Calculated properties

formula  symmetry  system  functional  net μ<sub>spin</sub> per cell [μB]  largest atomic spin magnetic moment [μB]
SeS  P212121  As substituting for S (site 2 of 2), 1 in 16  r2SCAN+D3(BJ)-ATM  1  0.268